DFT (r2SCAN) run on trigonal TiWN [P3m1, #156], lattice fixed to that of TiWC finished: in-plane ρ0 × λ (⊥ c) = 10.16 10⁻¹⁶ Ω m², ρ0 × λ (∥ c) = 9.085 10⁻¹⁶ Ω m²
DFT (PBEsol) run on Ag3In [P-3m1] finished: in-plane ρ0 × λ (⊥ c) = 9.267 10⁻¹⁶ Ω m², ρ0 × λ (∥ c) = 10.26 10⁻¹⁶ Ω m²
DFT (PBEsol) run on rhombohedral TaTiC₂ [R3m, #160] finished: in-plane ρ0 × λ (⊥ c) = 13.94 10⁻¹⁶ Ω m², ρ0 × λ (∥ c) = 12.97 10⁻¹⁶ Ω m²
DFT (r2SCAN) run on hexagonal Pd₂AgSn [P6̄m2, #187], lattice fixed to that of Au₂AgSn finished: in-plane ρ0 × λ (⊥ c) = 14.01 10⁻¹⁶ Ω m², ρ0 × λ (∥ c) = 19.23 10⁻¹⁶ Ω m²
DFT (PBEsol) run on hexagonal close-packed Os, pressurized to 1.5 GPa finished: in-plane ρ0 × λ (⊥ c) = 6.368 10⁻¹⁶ Ω m², ρ0 × λ (∥ c) = 4.305 10⁻¹⁶ Ω m²
DFT (PBEsol) run on rock salt TaC [Fm3̄m, #225], uniaxial strain ε = +2.4% along [001] finished: in-plane ρ0 × λ (⊥ c) = 7.015 10⁻¹⁶ Ω m², ρ0 × λ (∥ c) = 7.199 10⁻¹⁶ Ω m², strain energy = 11.87 meV/atom, uniaxial stress (tension positive) = 14.95 GPa
revPBE run on Mo [Im-3m], +3% uniaxial strain along [111], other dimensions held finished: in-plane ρ0 × λ (⊥ c) = 6.447 10⁻¹⁶ Ω m², ρ0 × λ (∥ c) = 6.364 10⁻¹⁶ Ω m², strain energy = 16.09 meV/atom, uniaxial stress (tension positive) = 10.02 GPa
PW91 run on hcp Mg [P63/mmc] finished: in-plane ρ0 × λ (⊥ c) = 9.784 10⁻¹⁶ Ω m², ρ0 × λ (∥ c) = 8.797 10⁻¹⁶ Ω m²
DFT (r2SCAN) run on AlB2-type NbB₂, uniaxial strain ε = +0.5% along [0001] finished: in-plane ρ0 × λ (⊥ c) = 6.029 10⁻¹⁶ Ω m², ρ0 × λ (∥ c) = 5.959 10⁻¹⁶ Ω m², strain energy = 0.209 meV/atom, uniaxial stress (tension positive) = 1.660 GPa
DFT (r2SCAN) run on CaC2-type YC₂, uniaxial strain ε = -1% along [001] finished: in-plane ρ0 × λ (⊥ c) = 12.50 10⁻¹⁶ Ω m², ρ0 × λ (∥ c) = 8.160 10⁻¹⁶ Ω m², strain energy = 2.094 meV/atom, uniaxial stress (tension positive) = -5.022 GPa
DFT (r2SCAN) run on tetragonal PtRh [I4₁/amd, #141] finished: in-plane ρ0 × λ (⊥ c) = 3.734 10⁻¹⁶ Ω m², ρ0 × λ (∥ c) = 4.689 10⁻¹⁶ Ω m²
DFT (PBEsol) run on α-Ti, under biaxial strain of -0.8% in the (0001) plane finished: in-plane ρ0 × λ (⊥ c) = 12.62 10⁻¹⁶ Ω m², ρ0 × λ (∥ c) = 9.629 10⁻¹⁶ Ω m², strain energy = 1.452 meV/atom, direction-averaged in-plane stress σip (positive for tension) = -1.667 GPa